DFT results

Crystal  Space group  Theory  Volume per atom [Å³ per atom]
Bi₃Sb  R-3m  r2SCAN+rVV10  35
FeCo₆  R-3  revTPSS  11
EuSi  Cmcm  r2SCAN meta-GGA  25
PbZn₁₁Ti₂₄O₆₀  Imm2  r2SCAN meta-GGA  13